Calculated properties

According to transition-state theory on HSE06-D3(BJ)//r²SCAN+rVV10, (2,4-dimethylpentadienyl)(ethylcyclopentadienyl)ruthenium adsorbed on a full inhibitor layer of (dimethylamino)trimethylsilane (bound by SiMe3(NMe2) + H* → SiC3H9* + C2H7N; 0.7 per nm²) on SiOCH, modeled as methylated amorphous SiO2 with 2.8 Si-CH3 and 1.4 OH per nm² (1.45 nm² slab cell, gas phase at 10 Pa) (remark: not checked against measurements; one patch of a glass that a learned potential made; the slab may have a lower form; with estimated vibrations) has a log10(θ) at adsorption-desorption equilibrium for the intact molecule, 250 °C, reactions ignored of -8.4.